Computed values

Compound	Symmetry	System	Theory	Remark	Magnetic moment per atom [μB per atom]
gamma′-TiCo3	-	(110) in-plane biaxial strain of +3%	MVS	doubtful	0.7
MoAu4	C2/m, no. 12	at the lattice parameters of CrAu4	WC	-	0.0
TiFeN	P4/nmm, no. 129	-	PBEsol+SOC	-	0.7
RuNi3Cu4	Cmm2, no. 35	-	hybrid DFT (HSE06)	-	0.5